[DFT (LDA)] CrRh2Ni9 (space group P4/mmm): electronic density of states near the Fermi level (within about 0.4 eV) = 1.668 states/eV per atom, electron spin polarization in an energy window around E_F = 6.98 %, highest spin magnetic moment among all atomic sites = 1.108 μ_B
[DFT-PBEsol] Pd₈Mn (space group #139), opposite spins on successive (110) layers: electronic density of states near the Fermi level (within about 0.4 eV) = 1.305 states/eV per atom, highest spin magnetic moment among all atomic sites = 3.888 μ_B
[HSE06+D3] C4H10 (space group P21/c), -2.4% biaxial strain in the (001) plane (remark: doubtful: two programs disagree under rVV10): cell volume per atom = 7.5 A^3/atom
[MS-PBEl] Sc₄Sb₂PSe (space group #123): E_f = -1.23 eV atom⁻¹
[DFT-PBEsol] Fe₂CoPd₈ (space group #12): mass density = 11.20 g/cm³, average distance from each atom to its closest neighbor = 2.617 Å, a = 13.74 Å, lattice parameter b = 3.814 Å, c = 5.972 Å, conventional unit-cell parameter β = 104.6 degrees
[MS1] ZrTi6Sn4 (space group R-3m): electronic density of states near the Fermi level (within about 0.4 eV) = 0.989 states/eV per atom
[DFT-r2SCAN] Li₂LaYS₄ (space group #119): hole effective mass (harmonic mean over directions) = 1.075 m0, median optical excitation energy = 6.315 eV
[DFT-PBEsol] Cu₅InF₈ (space group #166): electronic density of states near the Fermi level (within about 0.4 eV) = 0.980 states/eV per atom
[rev-vdW-DF2] ordered Sb₂S₀.₅Se₁.₅Te (space group #160), under biaxial strain of -1% in the (0001) plane (remark: doubtful: the gap is so narrow that the bands may be inverted): hole effective mass (harmonic mean over directions) = 0.516 m0
[PET-OMat-S (machine-learned potential)] CuSc4AlTe8 (space group P-42m): second-order elastic constant C11 = 20.20 GPa, second-order elastic constant C12 = 12.79 GPa, second-order elastic constant C13 = 15.26 GPa, second-order elastic constant C33 = 27.30 GPa, second-order elastic constant C44 = -6.21 GPa
[BLYP] NaScAs₂O₇ (space group #5): cell volume per atom = 14.1 A^3/atom
[DFT-r2SCAN] PdNiSn₂ (space group #99), under biaxial strain of +4.5% in the (001) plane: cell volume per atom = 19.2 A^3/atom